Calculations on YScInN3 [Imm2] (-1.5% biaxial strain in the (001) plane) with HSE06 yield a calculated band gap E_g of 2.19 eV.

Calculations on LaGaOTe2 [Pca21] with HSE06 yield a calculated smallest valence-to-conduction band gap at the same k-point of 1.327 eV.

With rMS-RPBEl, we obtain for LiCuGa2Se2S2 [C2] (remark: doubtful: it includes the strain energy of another functional's geometry) an alloy formation enthalpy from the I-4 parent compounds LiCuGa2Se4 and LiCuGa2S4 of 6.683 meV/atom.

Calculations on PbCaF4 [P4/mmm] with r2SCAN yield an electron band mass of 0.85 m_e.

With LDA, we obtain for Cu2CdPbSe2Te2 [Fmm2] (at 2 GPa) a cell volume per atom of 25.9 Å^3/atom.

Calculations on La2ZnAgGe2 [P-6m2] with MACE-MPA-0 (machine-learned potential) yield a bulk modulus B of 64 GPa.

With HSE12s, we obtain for Zr2Ag3Ge [Pmm2] a cell volume per atom of 18.6 Å^3/atom.

Calculations on Sn2V2CGe3 [Pmm2] (on the lattice of Sn2Si2CGe3) with r2SCAN (remark: doubtful) yield a wavenumber of the lowest-lying optical phonon at the Brillouin zone centre (negative if imaginary) of -38.26 cm⁻¹.

With HSE06, we obtain for Sc3Zn2Ga [P-3m1] (+1.6% biaxial strain in the (0001) plane) a calculated band gap E_g of 0.00 eV.

With PBEsol+DMFT, we obtain for VP [I41md] a largest lasting magnetic moment of any d shell in the paramagnetic regime of 0.097 μ_B, a maximum instantaneous local moment of a d shell of 1.835 μ_B and a quasiparticle mass enhancement 1/Z of 1.203.

Calculations on ZnHfN2 [I-42d] (+0.8% biaxial strain in the (001) plane) with PBEsol yield an energy difference ΔE with respect to the unstrained lattice of 0.751 meV/atom and an average of the two in-plane principal stresses (tension taken as positive) of 1.125 GPa.

Calculations on CsCu2BiCl6 [R-3] (-3% uniaxial strain along [0001], other dimensions held) with HSE06 yield a calculated band gap E_g of 3.51 eV.